1. CH₃OH on I-precovered Mo(321) (5.4 I/nm²), 1.11 nm² cell: rev-vdW-DF2 minimum adsorbate–surface O–Mo distance 2.38 Å, maximum C-H bond length within the adsorbate 1.10 Å, C–O bond distance in the adsorbate 1.46 Å, O–H bond distance in the adsorbate 0.99 Å